Q: What does DFT-r2SCAN give for an O atom (bonded to 1 In and 2 Ga; 3.28 Å from the defect) at an O vacancy (charge 0; the missing O was bonded to 2 In and 1 Ga; nearest metals Ga at 1.7 Å, In at 2.0 Å, In at 2.5 Å, Zn at 2.9 Å and In at 3.0 Å) in a-InGaZnO4 cooled at a rate of 270 × 10¹² K/s (remark: not checked against measurements; a learned potential made the glass; with the core hole its sign may differ)?
A: The O 1s XPS binding energy shift (initial-state approximation) referenced to the mean of all O sites in the defect-free film is 0.21 eV and the initial-state O 1s core-level shift (CLS) from the same atom's binding energy in the pristine structure is -0.07 eV.